DFT results

Task: estimate the r2SCAN+rVV10 result for amorphous Ga51Ge29W20 oxide (remark: a learned potential made the glass; the cells have voids; this method failed its lab check; its conductivities tend to be low).
Answer: κ$_{AF}$(100 K) 0.344 W m⁻¹ K⁻¹, κ$_{AF}$(150 K) 0.437 W m⁻¹ K⁻¹, κ$_{AF}$(200 K) 0.496 W m⁻¹ K⁻¹, κ$_{AF}$(250 K) 0.537 W m⁻¹ K⁻¹, κ$_{AF}$(400 K) 0.606 W m⁻¹ K⁻¹ and κ$_{AF}$(500 K) 0.630 W m⁻¹ K⁻¹

Q: What does r2SCAN+rVV10 give for amorphous Hf56La44 oxide (remark: a learned potential made the glass; this method failed its lab check; its conductivities tend to be low)?
A: The κ$_{AF}$(100 K) is 0.423 W m⁻¹ K⁻¹, the κ$_{AF}$(150 K) is 0.560 W m⁻¹ K⁻¹, the κ$_{AF}$(200 K) is 0.658 W m⁻¹ K⁻¹, the κ$_{AF}$(250 K) is 0.725 W m⁻¹ K⁻¹, the κ$_{AF}$(400 K) is 0.828 W m⁻¹ K⁻¹ and the κ$_{AF}$(500 K) is 0.858 W m⁻¹ K⁻¹.

Q: What does r2SCAN+rVV10 give for non-crystalline In$_{2}$O$_{3}$–ZnO–ZrO$_{2}$–Ga$_{2}$O$_{3}$ (32.9 mol% In$_{2}$O$_{3}$, 37.8 mol% ZnO, 22.4 mol% ZrO$_{2}$, 7 mol% Ga$_{2}$O$_{3}$) (remark: a learned potential made the glass; this method failed its lab check; its conductivities tend to be low)?
A: The κ$_{AF}$(100 K) is 0.460 W m⁻¹ K⁻¹, the κ$_{AF}$(150 K) is 0.608 W m⁻¹ K⁻¹, the κ$_{AF}$(200 K) is 0.710 W m⁻¹ K⁻¹, the κ$_{AF}$(250 K) is 0.779 W m⁻¹ K⁻¹, the κ$_{AF}$(400 K) is 0.884 W m⁻¹ K⁻¹ and the κ$_{AF}$(500 K) is 0.915 W m⁻¹ K⁻¹.

Q: What does r2SCAN+rVV10 give for amorphous Ta44Al36Hf13Si7 oxide (remark: a learned potential made the glass; this method failed its lab check; its conductivities tend to be low)?
A: The κ$_{AF}$(600 K) is 0.861 W m⁻¹ K⁻¹.

Task: estimate the r2SCAN+rVV10 result for non-crystalline Sb$_{16}$S$_{84}$ (at.%) (remark: a learned potential made the glass; this method failed its lab check; its conductivities tend to be low).
Answer: κ$_{AF}$(600 K) 0.153 W m⁻¹ K⁻¹

Q: What does r2SCAN+rVV10 give for non-crystalline C$_{94}$Si$_{6}$ (density 2.103 g/cm³) (remark: a learned potential made the glass; this method failed its lab check; its conductivities tend to be low)?
A: The κ$_{AF}$(600 K) is 2.12 W m⁻¹ K⁻¹.

Q: What does r2SCAN+rVV10 give for non-crystalline Si$_{64}$N$_{21}$O$_{7}$H$_{8}$ (at.%, density 2.140 g/cm³) (remark: a learned potential made the glass; this method failed its lab check; its conductivities tend to be low)?
A: The κ$_{AF}$(100 K) is 0.355 W m⁻¹ K⁻¹, the κ$_{AF}$(150 K) is 0.484 W m⁻¹ K⁻¹, the κ$_{AF}$(200 K) is 0.562 W m⁻¹ K⁻¹, the κ$_{AF}$(250 K) is 0.611 W m⁻¹ K⁻¹, the κ$_{AF}$(400 K) is 0.681 W m⁻¹ K⁻¹ and the κ$_{AF}$(500 K) is 0.702 W m⁻¹ K⁻¹.

Task: estimate the r2SCAN+rVV10 result for amorphous Si53Mg30Al17 oxide (remark: a learned potential made the glass; this method failed its lab check; its conductivities tend to be low).
Answer: κ$_{AF}$(600 K) 1.24 W m⁻¹ K⁻¹